At the rev-vdW-DF2 level, the band of the O-H stretch of OH bonded to Ga (the lower in wavenumber of 2 such; one mode per cell) at the reacting site after the step O-H* + SiMe3(NMe2) → O-SiMe3* + HNMe2 on GaAs(110) slab with a single H adsorbed on every top-layer As and a single OH on every top-layer Ga (slab model with a cell area of 1.4 nm²) (remark: the product may have lower forms) shows a mean length of the stretching bonds of 0.978 Å.

According to harmonic transition-state theory on r2SCAN+rVV10//rev-vdW-DF2, the reaction Ti(N(CH3)2)3(Cp)* → Ti(N(CH3)2)2(Cp)* + N(CH3)2* on Si-terminated C54-TiSi2(111) precovered with 8.8 Cl per nm² (1.82 nm² cell) (remark: the same calculation in rev-vdW-DF2 missed its lab check on clean surfaces' barriers; the surface itself rearranges; counts from the reactant's rearranged layer; the top may be too high, as its layer is in a higher form than the reactant's; may include a further rebuilding of the surface; any barrier to entering the layer is left out; may be too fast, as any rise to the separated fragments isn't counted) has a log10 of the reaction probability per collision from the gas (300 °C, if the layer doesn't block it) of -9.9.

According to HSE06, a missing O atom near the interface of SiO2 with 4H-SiC(11-20) (1.2 Å into the amorphous SiO2 from interface 1, total charge 0, reaction: Si-Si + H2 → Si-H + H-Si) (remark: one path at one site in one model; not checked against measurements) has a forward barrier of 1.60 eV, a reverse barrier of 2.21 eV and a reaction energy (final less initial state) of -0.61 eV.

According to rev-vdW-DF2, the band of the Si-O stretch of OH bonded to Si (mixed with the bend of OH bonded to Si; motion of the slab's own bonds; the lower in wavenumber of 2 such; 2 modes per cell) at the reacting site before the step O-H* + Ir(MeCp)(chd) → O-Ir(chd)* + MeCpH (chd = 1,3-cyclohexadiene) on OH-terminated α-cristobalite SiO2(101) with 4.9 single Si-OH groups per nm² (slab model with a cell area of 1.6 nm²) (remark: not checked against measurements) has an infrared intensity (per cell, field normal to the surface) of 200 km/mol.